[HSE06 hybrid DFT] RuBa3ON4 (I4/mcm): calculated direct gap Eg^dir = 1.79 eV
[DFT (PBE)] OsLi4N4 (P42/nmc): calculated direct gap Eg^dir = 2.32 eV